| crystal | symmetry | theory | density of states within about 0.2 eV of the Fermi energy [states/eV per atom] | mean carrier speed at the Fermi energy [10⁵ m/s] |
|---|---|---|---|---|
| CuInO2 | P4mm | SCAN | 0.320 | 5.420 |